Computed values

With r2SCAN, we obtain for BiTi8Sb2 [C2/m, no. 12] an elastic constant (C46) of -0.2 GPa.
Calculations on Y3Ni4Ga2 [C2/m] with r2SCAN yield an elastic constant (C11) of 135 GPa, an elastic constant (C12) of 75.1 GPa, an elastic constant (C13) of 76.1 GPa, an elastic constant (C22) of 180 GPa, an elastic constant (C23) of 86.9 GPa and an elastic constant (C33) of 154 GPa.
With r²SCAN+U, we obtain for Ti4MgLa3O12 [P1, no. 1] an elastic constant (C11) of 237 GPa, an elastic constant (C12) of 130 GPa, an elastic constant (C13) of 110 GPa, an elastic constant (C22) of 290 GPa, an elastic constant (C23) of 127 GPa and an elastic constant (C33) of 285 GPa.
Calculations on AlCu4 [I4/m, no. 87] with r2SCAN yield an elastic constant (C11) of 205 GPa, an elastic constant (C12) of 112 GPa, an elastic constant (C13) of 144 GPa, an elastic constant (C33) of 175 GPa, an elastic constant (C44) of 101 GPa and an elastic constant (C66) of 62.5 GPa.
Calculations on Al4MnZnSe8 [C2, no. 5] with r2SCAN yield an elastic constant (C11) of 75.8 GPa, an elastic constant (C12) of 34.1 GPa, an elastic constant (C13) of 12.9 GPa, an elastic constant (C22) of 64.7 GPa, an elastic constant (C23) of 34.1 GPa and an elastic constant (C33) of 75.9 GPa.
Calculations on LiEu2IrO6 [P21/c] with r2SCAN yield an elastic constant (C11) of 188 GPa, an elastic constant (C12) of 81.8 GPa, an elastic constant (C13) of 81.9 GPa, an elastic constant (C22) of 142 GPa, an elastic constant (C23) of 88.5 GPa and an elastic constant (C33) of 202 GPa.
With r²SCAN+rVV10, we obtain for SnZn2Sb2 [I4cm, no. 108] an elastic constant (C11) of 94.8 GPa, an elastic constant (C12) of 28.5 GPa, an elastic constant (C13) of 39.4 GPa, an elastic constant (C33) of 75.5 GPa, an elastic constant (C44) of 22.1 GPa and an elastic constant (C66) of 29.0 GPa.
With r2SCAN, we obtain for Y4CS3 [Cmmm, no. 65] an elastic constant (C11) of 185 GPa, an elastic constant (C12) of 40.6 GPa, an elastic constant (C13) of 79.2 GPa, an elastic constant (C22) of 228 GPa, an elastic constant (C23) of 32.1 GPa and an elastic constant (C33) of 199 GPa.
With r2SCAN, we obtain for Ni3Fe [Cmmm, no. 65] an elastic constant (C44) of 134 GPa, an elastic constant (C55) of 51.4 GPa and an elastic constant (C66) of 139 GPa.
With r²SCAN+rVV10, we obtain for Sn5Te6 [C2/m] an elastic constant (C44) of 26.5 GPa, an elastic constant (C55) of 25.8 GPa, an elastic constant (C66) of 15.8 GPa, an elastic constant (C15) of -12.8 GPa, an elastic constant (C25) of 9.9 GPa and an elastic constant (C35) of -2.6 GPa.
Calculations on Al2Mg2BaN4 [Cm, no. 8] with r2SCAN yield an elastic constant (C44) of 103 GPa, an elastic constant (C55) of 106 GPa, an elastic constant (C66) of 108 GPa, an elastic constant (C15) of -14.7 GPa, an elastic constant (C25) of 0.1 GPa and an elastic constant (C35) of 10.0 GPa.
With r2SCAN, we obtain for half-Heusler NiHfSi an elastic constant (C11) of 296 GPa, an elastic constant (C12) of 101 GPa and an elastic constant (C44) of 97.4 GPa.